According to r²SCAN, a sheet of CuNiO4 (+3% biaxial strain in its plane) has an E_vac − E_VBM of 8.03 eV. At the PBEsol level, a sheet of InBiSe₃ (uniaxially strained in-plane by +1.2%, normal to a shortest lattice vector) shows an E_vac − E_VBM of 5.65 eV. According to PBEsol, a sheet of CaZnCl4 has an E_vac − E_VBM of 7.90 eV. According to HSE06, a sheet of Sb₂Se₃ has an E_vac − E_VBM of 5.65 eV. At the HSE06 level, a sheet of WSTe (remark: doubtful) shows an E_vac − E_VBM of 6.07 eV. At the HSE06+D4 level, a sheet of InBiS₃ (remark: doubtful) shows an E_vac − E_VBM of 6.65 eV. At the PBEsol level, a sheet of SnS shows an E_vac − E_VBM of 4.45 eV. According to LDA, a sheet of AuI (remark: doubtful: it relaxed to a cell whose proportions differ from the given one's by over 8%) has an E_vac − E_VBM of 4.80 eV. According to PBEsol, a sheet of SnSe (in the GeSe lattice) has an E_vac − E_VBM of 4.11 eV. According to r²SCAN, a sheet of Bi₂Te₂S has an E_vac − E_VBM of 5.70 eV. According to r²SCAN, a sheet of GeSe₂ has an E_vac − E_VBM of 5.94 eV. According to r²SCAN, a sheet of ZrS2 (+1% uniaxial strain along a shortest lattice vector) has an E_vac − E_VBM of 6.80 eV. At the PBE level, a sheet of PtSnSe₄ shows an E_vac − E_VBM of 5.51 eV. According to HSE06, a sheet of ordered SnSe₀.₅Te₀.₅ has an E_vac − E_VBM of 4.19 eV. According to PBE0@PBE, a sheet of PbI2 (+1% biaxial strain in its plane) has an E_vac − E_VBM of 7.20 eV. According to HSE06@PBE, a sheet of WSSe (-1.2% in-plane biaxial strain) (remark: doubtful) has an E_vac − E_VBM of 5.92 eV. At the HSE06 level, a sheet of VBiBr₆ (+1% uniaxial strain along the shortest lattice vector) shows an E_vac − E_VBM of 7.44 eV. At the PBEsol level, a sheet of GeSe shows an E_vac − E_VBM of 4.27 eV. According to MS2, a sheet of TiSSe (in the SnSSe lattice) (remark: doubtful) has an E_vac − E_VBM of 6.18 eV. At the PBEsol level, a sheet of Ge2MoCrTe6 shows an E_vac − E_VBM of 5.03 eV. According to HSE06, a sheet of SbVC₂ (+2.4% in-plane biaxial strain) (remark: doubtful) has an E_vac − E_VBM of 6.10 eV. According to PBE, a sheet of GaS (+2.4% in-plane biaxial strain) has an E_vac − E_VBM of 6.08 eV. According to PBEsol, a sheet of WO2 has an E_vac − E_VBM of 6.39 eV. According to HSE06@PBE, a sheet of WTe₂ (uniaxially strained in-plane by -0.8%, normal to a shortest lattice vector) (remark: doubtful: the step to a band edge, which was taken from another method's bands, may not hold here) has an E_vac − E_VBM of 4.83 eV. At the r²SCAN level, a sheet of Sb₂SeTe₂ (-3% in-plane biaxial strain) (remark: doubtful) shows an E_vac − E_VBM of 5.19 eV. At the LDA level, a sheet of GeSnO2 shows an E_vac − E_VBM of 5.38 eV. According to PBEsol, a sheet of ZrSe₂ has an E_vac − E_VBM of 5.52 eV. According to r2SCAN+rVV10, a sheet of WSeTe has an E_vac − E_VBM of 5.03 eV. At the r²SCAN level, a sheet of GeBi₂Te₄ shows an E_vac − E_VBM of 5.40 eV. At the r²SCAN level, a sheet of VS₂ (in the NbS₂ lattice) shows an E_vac − E_VBM of 6.33 eV. At the PBE level, a sheet of BiSbSe₂Te shows an E_vac − E_VBM of 5.65 eV. At the HSE06@PBE level, a sheet of Bi₃Sb₃SeS₂Te₆ (+1.6% in-plane biaxial strain) (remark: doubtful) shows an E_vac − E_VBM of 5.27 eV.